At the optB88-vdW level, Y replacing Mo (Y_Mo) in 2H-MoSe2 (substitution level 1/8) (remark: doubtful: the moment doesn't fit the electron count, so bands are partly filled on this k-mesh) shows a calculated widest band gap in the vicinity of the Fermi level of 0.214 eV and a calculated HOMO-LUMO gap of 0.000 eV. In the lab, undoped MoSe2 (2H, P63/mmc) shows a band gap of 1.1 eV (indirect).
According to r2SCAN+D3(BJ)-ATM, In substituting for Ga (site 2 of 3) in Ga2AlSb3 in Pmm2 (1 in 8) has an energy of substitution of 0.10 eV.